First-principles data

CaCu2Ga (#166); r2SCAN; number of electrons in occupied 3d states per Cu atom: 9.8; centre of gravity of the occupied Cu 3d states with respect to the Fermi energy: -3.32 eV; number of electrons in occupied 4s states per Ga atom: 1.4; centre of gravity of the occupied Ga 4s states with respect to the Fermi energy: -6.85 eV; number of electrons in occupied 4p states per Ga atom: 3.3; centre of gravity of the occupied Ga 4p states with respect to the Fermi energy: -2.64 eV
Ca2Bi2O5 (#2); r2SCAN; number of electrons in occupied 6s states per Bi atom: 1.6; centroid of the occupied Bi 6s PDOS (E_VBM = 0): -8.17 eV; number of electrons in occupied 6p states per Bi atom: 1.6; centroid of the occupied Bi 6p PDOS (E_VBM = 0): -3.07 eV; number of electrons in occupied 2p states per O atom: 5.1; centroid of the occupied O 2p PDOS (E_VBM = 0): -1.87 eV